DFT results

Task: estimate the PET-MAD-S 1.6 (machine-learned potential) result for the (10-10) surface plane of trigonal HfLi2F6 in #162 (film 4.3 angstroms in thickness).
Answer: surface energy 0.4 J/m²

Q: What does r2SCAN give for the (11-20) surface of ZrTi2 in P-6m2 (11.7 Å film)?
A: The surface energy is 2.0 J/m².

Task: estimate the MACE-MPA-0 (machine-learned potential) result for the (100) surface of GaAl2N3 in Cmc21 (4.7 Å film).
Answer: surface energy 2.2 J/m²

Q: What does optB86b-vdW give for the (11-20) surface plane of trigonal MgCd2S3 in #156 (film 8.2 angstroms in thickness) (remark: doubtful: it includes the strain energy of another functional's geometry)?
A: The surface energy is 0.6 J/m².

Q: What does revPBE give for the (111) surface plane of Cu (film 4.2 angstroms in thickness) (remark: doubtful: it includes the strain energy of another functional's geometry)?
A: The surface energy is 1.1 J/m².
When Cu (Fm-3m) is measured, the mean surface energy is 1.73 J/m².

Q: What does PBEsol give for the (100) surface plane of monoclinic MoW2Si6 in #12 (film 15.6 angstroms in thickness)?
A: The surface energy is 2.8 J/m².

Task: estimate the PET-OMAD-S (machine-learned potential) result for the (110) surface plane of Mo (film 4.5 angstroms in thickness).
Answer: surface energy 2.9 J/m²
As measured, Mo (Im-3m) has a mean surface energy of 1.96 J/m² (solid at melting point).

Task: estimate the MACE-MPA-0 (machine-learned potential) result for the (10-10) surface plane of hexagonal Hf3Sb2S3 in #189 (film 12.5 angstroms in thickness).
Answer: surface energy 1.2 J/m²

Q: What does PET-MAD-S 1.6 (machine-learned potential) give for the (010) surface plane of monoclinic Si2CGe in #8 (film 6.8 angstroms in thickness)?
A: The surface energy is 1.2 J/m².

Q: What does PBE give for the (100) surface plane of rutile VO2 in #136 (film 4.5 angstroms in thickness) (remark: doubtful: it includes the strain energy of another functional's geometry)?
A: The surface energy is 0.7 J/m².

Task: estimate the WC result for the (11-20) surface plane of rhombohedral ordered AlAs0.5Sb0.5 in #160 (film 18.7 angstroms in thickness) (remark: doubtful: it includes the strain energy of another functional's geometry).
Answer: surface energy 0.6 J/m²

Task: estimate the MACE-MPA-0 (machine-learned potential) result for the (100) surface of SrCu2Ge2 in I4/mmm (4.2 Å film).
Answer: surface energy 0.8 J/m²

Task: estimate the PBE result for the (001) surface of rock-salt PbSe in Fm-3m (12.5 Å film).
Answer: surface energy 0.2 J/m²

Q: What does WC give for the (001) surface plane of TiN (film 12.6 angstroms in thickness) (remark: doubtful: it includes the strain energy of another functional's geometry)?
A: The surface energy is 1.4 J/m².

Task: estimate the PBE result for the (001) surface plane of rock-salt InN in #225 (film 9.4 angstroms in thickness).
Answer: surface energy 0.7 J/m²

Q: What does PBE give for the (100) surface plane of tetragonal FeNaAs in #129 (film 3.9 angstroms in thickness) (remark: doubtful)?
A: The surface energy is 0.7 J/m².